## Ta(NH2)Br2 on N-terminated ε-TaN(10-11)
optB88-vdW//rev-vdW-DF2 results
remark: the same calculation in rev-vdW-DF2 missed its lab check
energy of formation from Ta(s), HBr(g), NH3(g) and H2(g): -5.61 eV

## amorphous In-Zn-O with In:Zn = 1:3, O atom (neighbours Zn at 1.94 Å (which has 4 O), Zn at 1.96 Å (3 O), Zn at 2.16 Å (5 O), In at 2.27 Å (6 O); 2.52 Å from the defect) at an O vacancy (charge +2; the missing O was bonded to 1 In and 3 Zn; nearest metals Zn at 2.1 Å, In at 2.2 Å, Zn at 2.3 Å, Zn at 2.4 Å and In at 3.4 Å)
r²SCAN with half a core hole results
remark: such values missed their lab check; a learned potential made the glass; includes a lasting rearrangement of the glass
chemical shift of the O K absorption edge onset vs. the same atom with the defect absent: -0.02 eV
centre-of-gravity shift of the O K-edge absorption spectrum with respect to the same atom in the defect-free cell: -0.26 eV

## polar o-phase (Pca21) ZrO2 (111) film with 6 layers of metal ions and vacuum on both sides, polar axis ∥ c, adsorbate-free
r²SCAN+rVV10 results
remark: not checked against measurements
average bond length of 2-fold coordinated O at the positive polar surface: 2.01 angstrom
average q_Bader of O bound to 2 cations (P+ face): -1.27 e
average bond length of 3-fold coordinated O at the positive polar surface: 2.18 angstrom
average q_Bader of O bound to 3 cations (P+ face): -1.34 e
average bond length of 4-fold coordinated O at the positive polar surface: 2.23 angstrom
average q_Bader of O bound to 4 cations (P+ face): -1.37 e

## methylated a-SiO2 representing SiOCH, with surface densities of 2.8 nm⁻² for Si-CH3 and 1.4 nm⁻² for OH, reaction OH* + nPrCOOH → C4H7O2* + H2O (nPrCOOH = butanoic acid), 1.45 nm² slab cell, gas phase at 10 Pa
transition-state theory on HSE06-D3(BJ)//r²SCAN+rVV10 results
remark: r2SCAN+rVV10 missed its lab check on sticking probabilities; one patch of a glass that a learned potential made; the slab may have a lower form
Arrhenius parameter E_a for the rate constant from the adsorbed state at 250 °C: 0.79 eV
log k (base 10, k in s⁻¹) for the surface reaction from the adsorbed state at 250 °C: 4.5
base-10 logarithm of the reverse rate coefficient in s⁻¹ at 250 °C: 8.1
lg of the reactive collision probability at the surface at 250 °C: -4.8